Crystal  Symmetry  System  Functional  Remark  Result
ordered Mg₀.₅Zn₀.₅O  P3m1  +1.5% [0001] uniaxial strain  DFT (PBEsol)  -  lowest q = 0 optical phonon frequency ν_opt (minus sign if imaginary) 129.1 cm^-1; mean κ_lat (T = 300 K) 42.10 W/(m·K); lattice thermal conductivity perpendicular to the c axis at 300 K 47.20 W/(m·K); phonon thermal conductivity along the c-axis at 300 K 31.89 W/(m·K); orientation-averaged phonon thermal conductivity at 300 K for isotopically pure material 45.75 W/(m·K)
CsCl-type RuSi  Pm-3m  -  SCAN  doubtful  density of states within about 0.2 eV of the Fermi energy 0.095 states/eV per atom
RuNi  R-3m  -  DFT-LDA  -  density of states within about 0.2 eV of the Fermi energy 1.280 states/eV per atom; mean Fermi speed 3.807 10⁵ m/s
B2 ScCd  Pm-3m  -  DFT (PBEsol)  -  λ_e-ph 0.254; electron mean free path λ (300 K) 5.403 nm